DFT results

With PET-OMat-S (machine-learned potential), we obtain for ordered Mg₀.₂Cd₀.₂Hg₀.₆S (No. 44) (remark: without LO-TO splitting) a highest zone-center phonon frequency of 329 cm-1.